First-principles data

1. SrTiF₆, film, in (110) orientation,, thickness ≈ 9 Å, indices referred to the ordered cell, H substituted for the outermost F: PBEsol largest single-site spin moment (m_max) 0.095 Bohr magnetons
2. ScAg₃As₂O₈ in C2/m, sulfur-on-oxygen substitution (site 1 of 3), on 1 of 16 sublattice sites: MACE-MPA-0 (machine-learned potential) energy of substitution 2.8 eV
3. MgTi₂Nb(1 1 0) in P4/mmm, 4.7-Å-thick slab: mTASK DOS near E_F (about ±0.2 eV) 1.018 states/eV per atom
4. Sc₃Pd₂Al₂Ga₂ in Pm: SevenNet-0 (machine-learned potential) V/N 18 Å^3/atom
5. RhCo3Al4 in P4/mmm, neutral Co vacancy (site 1 of 2), 32-atom cell: r²SCAN largest single-site spin moment (m_max) 0.596 Bohr magnetons
6. Ba₂Au₂SnAs(112̄0) in P6̄m2, 9.2-Å-thick slab: HSE06 work function 3.4 eV
7. CsCl-type ScAu, yttrium-on-scandium substitution, on 1 of 16 sublattice sites: r2SCAN+SOC DOS near E_F (about ±0.4 eV) 0.697 states/eV per atom
8. SnAs, aluminum-on-arsenic substitution in a sheet, on 1 of 18 sublattice sites: r2SCAN+SOC energy of substitution 1.5 eV
9. TiNbMoAl₅ in P4/mmm, neutral aluminum vacancy (next to 6 Al, 2 Mo, 2 Nb and 2 Ti), periodic cell with 32 atoms: LAK DOS near E_F (about ±0.4 eV) 0.468 states/eV per atom
10. Sr₂NiO₃Cl, film, in (100) orientation,, approximately 8 Å thick, with Co on the outermost Ni sites: LDA net magnetic moment μ 0.3 μB/atom
11. La₃W₂N₆(1 0 1) in I4/mmm, 11.7-Å-thick slab: r2SCAN+SOC (remark: doubtful: it includes the strain energy of another functional's geometry) surface energy γ 1.3 J/m²
12. RbKCd₂P₂ in P3̄m1: r²SCAN V/N 29 Å^3/atom